* MgO, substitutional titanium impurity at the magnesium site (Ti(Mg)), charge +1, spin 1/2, about D4h symmetry, nucleus: Mg with 6 O at 2.08 to 2.13 Å, 3.0 Å from the atom with the most spin, mean of 4 alike: HSE06 (remark: the isotropic part lacks core polarization) isotropic part of the ²⁵Mg hyperfine tensor -0.53 MHz, anisotropic ²⁵Mg hyperfine coupling constant b (A∥ = a + 2b) -0.16 MHz
* 4H-SiC, substitutional magnesium impurity at the silicon site adjacent to a substitutional boron impurity at the silicon site (Mg(Si)–B(Si)), 4H polytype, charge 0, spin 3/2, on the quasi-cubic site of Si and the quasi-cubic site of Si, about C1 symmetry, nucleus: Mg with 4 C at 2.12 to 2.16 Å, part of the defect, 2.12 Å from the atom with the most spin: DD-PBE0 on HSE06 geometries (remark: the ground state is unsure; the isotropic part lacks core polarization) isotropic part of the ²⁵Mg hyperfine tensor 5.70 MHz, anisotropic ²⁵Mg hyperfine coupling constant b (A∥ = a + 2b) -0.36 MHz